According to vdW-DF2, the (100) face of Cu₈P in I4/mmm (film thickness 15.1 Å) has a work function of 4.47 eV.
At the r2SCAN meta-GGA level, the (110) face of AgCd in Pm3̄m (film thickness 14.1 Å) (remark: doubtful: the cells may differ in a second way, such as a distortion that only some of them made, so their differences needn't come from the stated change) shows a work function of 4.33 eV.
At the r2SCAN+SOC level, the (010) face of YTaN₂ in Pnma (film thickness 8.0 Å) shows a work function of 3.51 eV.
At the HISS level, the (100) face of SrIn₅ in Cmmm (film thickness 4.7 Å) (remark: doubtful) shows a work function of 3.74 eV.
At the DFT (PBEsol) level, the (100) face of CeTiGe in P4/nmm (film thickness 10.0 Å) shows a work function of 3.35 eV.
According to DFT (PBEsol), the (110) face of IrNiCu₄ in P4/mmm (film thickness 9.2 Å) has a work function of 5.11 eV.
According to DFT-LDA, the (001) surface of SrIrSi in P213 (12.9 Å film) has a work function of 2.47 eV.
According to HSE06 hybrid DFT, the (100) surface of YTi2Co2 in I4/mmm (12.3 Å film) has a work function of 3.55 eV.
At the HSE06 hybrid DFT level, P substituting for S (site 3 of 3) in a sheet of Zr4S7Se (1 in 21) (remark: doubtful: the k-mesh, or the interpolation on it, may be too coarse) shows a work function of 6.64 eV.
According to r2SCAN meta-GGA, a (110) surface slab of Hf₃SiN (thickness ≈ 10 Å, indices referred to the ordered cell) has a work function of 3.70 eV.
At the WC level, the (110) face of La₂AgCu in Pmc2₁ (film thickness 11.0 Å) shows a work function of 3.26 eV.
According to DFT-LDA, the (100) surface of LaPd2SbP in P4/nmm (8.9 Å film) has a work function of 4.37 eV.
According to WC, a (101) surface slab of Ta₂Al (with a thickness of about 10 Å) has a work function of 4.24 eV.
According to r2SCAN meta-GGA, the (100) face of VCr₂Mn in I4/mmm (film thickness 8.0 Å) has a work function of 4.88 eV.
According to DFT-LDA, the (101̄0) face of Mn₂Ge in P6₃/mmc (film thickness 3.6 Å) has a work function of 4.04 eV.
At the DFT (PBEsol) level, Pb substituting for Ga in a sheet of In3GaSe3S (1 in 4) shows a work function of 4.96 eV.
According to HSE06 hybrid DFT, the (100) face of CaAuIn in Pnma (film thickness 10.9 Å) has a work function of 2.76 eV.
According to BEEF-vdW, the (110) face of MoRuAl in I4mm (film thickness 8.3 Å) has a work function of 4.76 eV.
According to optB88-vdW, a sheet of NbSnSe4 in C2/m (1 layer) has a work function of 5.80 eV.
At the r2SCAN meta-GGA level, the (110) surface of Co3Ni2Al5 in P4/mmm (8.0 Å film) shows a work function of 4.88 eV.
According to HSE06 hybrid DFT, the (110) surface of TiPdNiSn in F-43m (6.6 Å film) has a work function of 4.44 eV.
At the r2SCAN meta-GGA level, the (110) face of V₃Al in P4/mmm (film thickness 4.3 Å) shows a work function of 4.78 eV.
According to HSE06 hybrid DFT, the (100) face of Pb₄CdS₅ in Immm (film thickness 6.1 Å) has a work function of 4.51 eV.
According to vdW-DF3-opt1, the (100) face of SrPdCuAsSb in P4/nmm (film thickness 9.0 Å) has a work function of 4.20 eV.
According to r2SCAN+SOC, the (100) face of Ag₂Zn₃Ga₂ in C2/m (film thickness 17.3 Å) has a work function of 4.31 eV.
According to r2SCAN meta-GGA, the (110) face of B2 HfRu in Pm3̄m (film thickness 9.1 Å) has a work function of 4.48 eV.
At the DFT-LDA level, the (100) face of TiV₆Mn₂ in C2/m (film thickness 17.6 Å) shows a work function of 4.23 eV.
At the HSE06 hybrid DFT level, the (101) surface of Ti4SiBi2 in I4/mcm (8.9 Å film) shows a work function of 3.76 eV.
At the r2SCAN+rVV10 level, the (110) face of CaY₂Ru in P4/mmm (film thickness 9.6 Å) shows a work function of 3.20 eV.
At the DFT (PBEsol) level, the (001) face of B27 FeB (film thickness 7.9 Å) shows a work function of 4.83 eV. Experimentally, FeB (Pnma) has a work function of 3.6 eV.
According to HSE06 hybrid DFT, the (100) surface of HfGeSe in P4/nmm (14.7 Å film) (remark: doubtful: the k-mesh, or the interpolation on it, may be too coarse) has a work function of 4.39 eV.
At the DFT (PBEsol) level, the (11-20) surface of LiReO3 in R3c (7.6 Å film) shows a work function of 4.47 eV.